DFT results

When monoclinic BaSrGe2Se4 [No. 10] is calculated with PET-MAD-S 1.6 (machine-learned potential), the volume is 28.1 Å3/atom.
We ran PBEsol on rhombohedral HoTlSe2 [No. 166] and found that its volume is 27.5 Å3/atom.